compound & space group & case & functional & remark & result \\
\hline
inverse spinel Co$_2$TiO$_4$ & Imma & Zr dopant on a Ti site, sublattice concentration 1/4 & r2SCAN+rVV10 & not the ground state & net spin magnetisation per cell 24 μB; maximum local spin moment 2.627 μB \\
VSb2Se4 & C2/m & neutral V vacancy (site 2 of 2), 28-atom cell & DFT (LDA) & - & net spin magnetisation per cell 7 μB; maximum local spin moment 2.614 μB \\
FeNiTe & - & Mn dopant on a Fe site in a sheet, sublattice concentration 1/8 & DFT (LDA) & doubtful & net spin magnetisation per cell 24.93 μB \\
VWTa$_{2}$S$_{8}$ & P$\bar{6}$m2, no. 187 & S-site Bi (site 4 of 4), substituted fraction x = 1/24 & HSE06+D3(BJ) & doubtful & net spin magnetisation per cell 6.276 μB \\